Computed values

Task: estimate the r²SCAN result for AsKPt4 [Cmcm].
Answer: net moment 0.0 μB per atom

Task: estimate the r²SCAN result for FeSb3Zr5 [P6_3/mcm].
Answer: net moment 0.0 μB per atom

Q: What does PBE give for LiTe2Tl [I-42d]?
A: The net moment is 0.0 μB per atom.

Q: What does r2SCAN+rVV10 give for O'3-NaNiO2 [C2/m] (remark: the magnetic order is undecided)?
A: The net moment is 0.2 μB per atom.

Task: estimate the r2SCAN+rVV10 result for wurtzite manganese telluride.
Answer: net moment 0.0 μB per atom

Task: estimate the r2SCAN+rVV10 result for palladium chloride [Cm].
Answer: net moment 0.0 μB per atom

Q: What does r2SCAN+rVV10 give for BaTe [F-43m]?
A: The net moment is 0.0 μB per atom.

Q: What does r2SCAN+rVV10 give for NbSe2Tl [P-6m2]?
A: The net moment is 0.0 μB per atom.

Task: estimate the PBE result for C14 V2Zr.
Answer: net moment 0.0 μB per atom

Q: What does r2SCAN+rVV10 give for BaBr4Cs2 [I-42d]?
A: The net moment is 0.0 μB per atom.

Q: What does PBE give for calcium hydrogen difluoride [I-42d]?
A: The net moment is 0.0 μB per atom.

Q: What does r²SCAN give for B2Re3W2 [C2/c]?
A: The net moment is 0.0 μB per atom.

Task: estimate the r2SCAN+U result for AuF6Fe [I4/m].
Answer: net moment 0.4 μB per atom

Task: estimate the HSEsol result for AsCdRb [Cmcm].
Answer: net moment 0.0 μB per atom

Q: What does HSE06 give for lithium triborate [Amm2]?
A: The net moment is 0.0 μB per atom.

Q: What does r²SCAN give for HfIr2Si [Cmcm]?
A: The net moment is 0.0 μB per atom.